Computed values

| compound | symmetry | method | heat of formation [eV per atom] |
|---|---|---|---|
| rhombohedral Co4Ga3Ge (cobalt gallium germanide) | R3, #146 | MACE-MPA-0 (machine-learned potential) | -0.25 |